weberite-type O₇TaY₃ in C222₁, Oᵢ, at the chemical potential limit most favorable to the defect by r²SCAN with HSE06 band edges (remark: further charges may be stable) => E_form at the VBM (q = +2) 0.32 eV, E_form at the VBM (q = 0) 2.00 eV, E_form at the VBM (q = -2) 4.67 eV
monoclinic Cu2GeS3 in Cc, (11-1) surface, ending in 2 S over 2 Cu, from the bulk band edges by HSE06 hybrid DFT => E_vac − E_VBM 5.51 eV
AgAl₃As₂Se₂ in P4̄m2, C(As) by DD-RSH-CAM => E(0/-1) - E_VBM 0.14 eV, E_CBM - E(0/-1) 2.30 eV
BaO₈P₂Pd in C2/m, K(Ba), equilibrated with the crystal's decomposition phases by r²SCAN with HSE06 band edges (remark: further charges may be stable) => E_form at the VBM (q = -1) 1.67 eV